Simulation summary

Crystal; Space group; System; Functional; Remark; Longitudinal speed of sound in a polycrystal [km/s]; Transverse speed of sound in a polycrystal [km/s]; Elastic Debye temperature [K]
lutetium copper oxide (LuCuO3); Pm-3m, no. 221; -; SevenNet-0 (machine-learned potential); -; 5.783; 3.048; 463.4
yttrium manganese germanide (YMnGe2); Cmcm, no. 63; -; DFT (PBEsol); not the ground state; 4.555; 2.066; 262.8
IrRhZnGa; F-43m; -; PET-OMat-S (machine-learned potential); -; 4.930; 2.598; 359.3
intermetallic TiFePd2; I4/mmm, no. 139; -; DFT (PBEsol); -; 5.720; 3.072; 425.2
aluminum telluride (AlTe); Fm-3m, no. 225; on the lattice of InTe; MACE-MPA-0 (machine-learned potential); -; 3.335; 1.979; 207.3
full-Heusler TiFe2Si; -; -; PET-OMat-S (machine-learned potential); -; 7.925; 4.649; 680.1
cubic pyrochlore Ca2Ta2O7; -; -; MACE-MPA-0 (machine-learned potential); -; 6.567; 3.880; 539.2
intermetallic TaZnAl2; P4/mmm, no. 123; -; BLYP; -; 4.939; 2.720; 356.4